crystal & space group & theory & remark & result \\
\hline
BaSrF2 & R-3m & GGA-PBEsol & - & density of states within about 0.2 eV of the Fermi energy 0.297 states/eV per atom; avg. Fermi velocity v_F 2.510 10⁵ m/s; isotropic shear modulus μ (Hill approximation) 16.22 GPa; Hill-averaged Young's modulus 42.52 GPa; elastic stiffness constant C11 60.86 GPa; elastic stiffness constant C12 27.84 GPa \\
Ti5Ru & P4/mmm & revTPSS & doubtful: it includes the strain energy of another functional's geometry & heat of formation -0.22 eV per atom \\